Calculated properties

Formula; Case; Functional; Remark; Result
CH3CH2I* → CH2CH2I* + H* on Ru(0001) precovered with 4.9 I/nm²; in-plane cell area 1.02 nm²; RPBE//rev-vdW-DF2; an adsorbed state may be short-lived; activation barrier for the back reaction starting from separately adsorbed products 0.52 eV
SiH2I2* → SiH2I* + I* on Co/Si-terminated CoSi(100) with 3.4 preadsorbed CH2CHCH2 per nm²; in-plane cell area 1.17 nm²; r²SCAN+rVV10//rev-vdW-DF2; "the same calculation in rev-vdW-DF2 missed its lab check on clean surfaces' barriers; the layer rearranges into a higher form than its reference, and a lower one may exist; the barrier may be too high, as the path starts above the reactants' lowest state; the slab's lower magnetic state isn't used"; activation barrier for the back reaction starting from separately adsorbed products 1.74 eV
reaction WOF4* + Si* → WOF3* + SiF* on Si-terminated tetragonal WSi2(112) precovered with 12.9 O per nm²; in-plane cell area 1.24 nm²; r²SCAN+rVV10//rev-vdW-DF2; "the same calculation in rev-vdW-DF2 missed its lab check on clean surfaces' barriers; the surface itself rearranges; the layer rearranges into a higher form than its reference, and a lower one may exist; the barrier may be too high, as the path starts above the reactants' lowest state; may include a further rebuilding of the surface"; activation barrier for the back reaction starting from separately adsorbed products 3.77 eV
reaction SiHCl3* → SiHCl2* + Cl* on Si-terminated IrSi(011) (axes b < a < c) precovered with 19.1 Ir per nm²; in-plane cell area 1.57 nm²; r²SCAN+rVV10//rev-vdW-DF2; "the same calculation in rev-vdW-DF2 missed its lab check on clean surfaces' barriers; an adsorbed state may be short-lived; the surface itself rearranges; the saddle is mainly another motion than the bond's breaking"; activation barrier for the back reaction starting from separately adsorbed products 1.74 eV
dissociation of adsorbed SiH4 into adsorbed SiH3 and H on the F-covered, Si-terminated Mo3Si(110) surface (17.7 F nm⁻²); in-plane cell area 1.35 nm²; rev-vdW-DF2; "this method missed its lab check on clean surfaces' barriers; the surface itself rearranges; the layer rearranges into a higher form than its reference, and a lower one may exist; the barrier may be too high, as the path starts above the reactants' lowest state"; activation barrier for the back reaction starting from separately adsorbed products 0.58 eV
the reaction NiCl2* → NiCl* + Cl* on Ni-terminated δ-Ni2Si(100) (axes b < a < c) precovered with 7.6 CH3 per nm²; 1.05 nm² cell; optB88-vdW//rev-vdW-DF2; "the same calculation in rev-vdW-DF2 missed its lab check on clean surfaces' barriers; the surface itself rearranges; the layer rearranges into a higher form than its reference, and a lower one may exist; the saddle has no imaginary mode on a rigid slab; the search may have missed a lower arrangement of the layer"; activation barrier for the back reaction starting from separately adsorbed products 1.08 eV
dissociation of SiH3Cl* into SiH3* and Cl* on the Si-terminated TaSi2(10-12) surface precovered with 11.8 Si atoms/nm²; in-plane cell area 1.53 nm²; RPBE//rev-vdW-DF2; -; "activation barrier for the back reaction starting from separately adsorbed products 1.85 eV; ETS relative to the gas-phase reactant 0.80 eV"
the reaction CH3CH2OH* → CH3CHOH* + H* on Mo(110) precovered with 5.3 I per nm²; 1.12 nm² cell; RPBE//rev-vdW-DF2; "the layer rearranges into a higher form than its reference, and a lower one may exist; the barrier may be too high, as the path starts above the reactants' lowest state"; activation barrier for the back reaction starting from separately adsorbed products 0.62 eV
SiH3CH3* → CH3* + SiH3* on F-precovered, Si-terminated NbSi2(10-12) (16.3 F/nm²); in-plane cell area 1.53 nm²; optB88-vdW//rev-vdW-DF2; "the same calculation in rev-vdW-DF2 missed its lab check on clean surfaces' barriers; the surface itself rearranges; the layer rearranges into a higher form than its reference, and a lower one may exist; the layer has a lower arrangement that the search missed; may include a further rebuilding of the surface; a lower path, on which other bonds change too, may exist"; activation barrier for the back reaction starting from separately adsorbed products 4.04 eV
Si3H8* ⟶ SiH3SiH2* + SiH3* on Ni/Si-terminated NiSi(111) with an acetylacetonate areal density of 1.9 per nm²; 1.54 nm² cell, acac: acetylacetonate; RPBE//rev-vdW-DF2; "the surface itself rearranges; only an estimate, as no saddle converged"; "activation barrier for the back reaction starting from separately adsorbed products 2.49 eV; ETS relative to the gas-phase reactant 2.06 eV"
reaction Al(CH3)3* → Al(CH3)2* + CH3* on Al/Sc-terminated Al3Sc(111) precovered with 8.6 Cl per nm²; in-plane cell area 1.16 nm²; rev-vdW-DF2; "this method missed its lab check on clean surfaces' barriers; the layer rearranges into a higher form than its reference, and a lower one may exist"; activation barrier for the back reaction starting from separately adsorbed products 1.58 eV
CH4* → CH3* + H* on Al/Co-terminated CoAl(110) with 6.6 preadsorbed Al(CH3) per nm²; in-plane cell area 0.91 nm²; optB88-vdW//rev-vdW-DF2; "the same calculation in rev-vdW-DF2 missed its lab check on clean surfaces' barriers; the layer rearranges into a higher form than its reference, and a lower one may exist; the barrier may be too high, as the path starts above the reactants' lowest state"; activation barrier for the back reaction starting from separately adsorbed products 0.58 eV
cleavage of adsorbed SiH3CH3 to adsorbed SiH2CH3 plus adsorbed H on Ru/Si-terminated CsCl-type RuSi(110) precovered to 2.1 tmm per nm²; 0.97 nm² cell, tmm: trimethylenemethane; r²SCAN+rVV10//rev-vdW-DF2; the same calculation in rev-vdW-DF2 missed its lab check on clean surfaces' barriers; "activation barrier for the back reaction starting from separately adsorbed products 0.69 eV; ETS relative to the gas-phase reactant -1.18 eV; transition-state energy relative to that on the clean surface, both referenced to the gas phase 0.23 eV"
SiH2I2(ads) → SiH2I(ads) + I(ads) on C54 TiSi2(111) (Si termination, N(CH3)2 precoverage 3.7 nm⁻²); in-plane cell area 1.36 nm²; rev-vdW-DF2; "this method missed its lab check on clean surfaces' barriers; the layer rearranges into a higher form than its reference, and a lower one may exist"; activation barrier for the back reaction starting from separately adsorbed products 1.10 eV